First-principles data

Calculations on a (100)-oriented film of HfO2 (approx. thickness 12 Å, S instead of the outermost O) with WC yield an ionization potential of 6.56 eV. Calculations on the (010) surface of In3AlP4 (Cm) (4.1 Å film) with r2SCAN+rVV10 yield an ionization potential of 5.81 eV. Calculations on the (010) surface of Cd3ZnSe4 (Cm, #8) (t_film = 8.4 Å) with PBEsol+D3(BJ) yield an ionization potential of 5.83 eV. Calculations on the (100) surface of CsRbGa2S4 (C2, #5) (t_film = 14.1 Å) with GGA-PBE yield an ionization potential of 5.01 eV.